Formula; Symmetry; Theory; Result
P₄S₆; P2₁/c, #14; r2SCAN+rVV10; calculated bandgap energy 2.34 eV
Mg₃₀ZnVO₃₂; P4/mmm, #123; r2SCAN+U; "mean Bader effective charge QB of Mg 1.74 e; mean Bader effective charge QB of Zn 1.30 e; mean Bader effective charge QB of V 1.44 e; mean Bader effective charge QB of O -1.72 e"